Calculated properties

RbTeO2F (space group Cm) | DFT (r2SCAN) | volume per atom 20 Å³ per atom
cubic Ca2AuAs (space group Fm-3m) | DFT (r2SCAN) | volume per atom 24 Å³ per atom
Na4ZnUO6 (space group P3112) | DFT (r2SCAN) | volume per atom 12 Å³ per atom
monoclinic ThB2P2O10 (space group Cc) | DFT (r2SCAN) | volume per atom 15 Å³ per atom